* Ni4PtRuSi6 (Pmm2): WC density of electronic states g(E) within roughly 0.4 eV on either side of the Fermi level 0.254 states/eV per atom
* BaGaPd (P2_1/c), fixed CaPdGa cell: r2SCAN+SOC density of electronic states g(E) within roughly 0.4 eV on either side of the Fermi level 0.503 states/eV per atom
* manganese mononitride (MnN) (I4/mmm), (100) plane strained biaxially by +2%, remaining dimensions unchanged: HSE06 hybrid DFT density of electronic states g(E) within roughly 0.4 eV on either side of the Fermi level 0.203 states/eV per atom, largest single-site spin moment (m_max) 3.649 μ_B [observed: unstrained MnN (θ, tetragonally distorted rocksalt, I4/mmm): ordered moment 3.3 μB (for Mn, 298 K, neutron powder diffraction)]
* Ga3Y (Pm-3m): r2SCAN+SOC density of electronic states g(E) within roughly 0.4 eV on either side of the Fermi level 0.370 states/eV per atom
* Al6NiPtTi4 (Imm2), biaxial ε∥ = +0.5%, (001) plane: r2SCAN meta-GGA density of electronic states g(E) within roughly 0.4 eV on either side of the Fermi level 0.663 states/eV per atom, strain energy 0.597 meV atom⁻¹, avg. in-plane stress (+ = tension) 1.164 GPa
* N6Sc8Zr (R-3): r2SCAN+SOC density of electronic states g(E) within roughly 0.4 eV on either side of the Fermi level 0.357 states/eV per atom
* Hf2SeS (P-3m1), on the lattice of Ti2SeS: r2SCAN meta-GGA density of electronic states g(E) within roughly 0.4 eV on either side of the Fermi level 0.380 states/eV per atom
* AgAlPdZn (F-43m): r2SCAN meta-GGA density of electronic states g(E) within roughly 0.4 eV on either side of the Fermi level 0.264 states/eV per atom